DFT (r2SCAN) gives Ga1 Ni6 P2 (P-62m) a volume of 11.2 Å³/atom.
rev-vdW-DF2 predicts that Br1 I1 (Cmcm) has a theoretical band gap of 1.20 eV.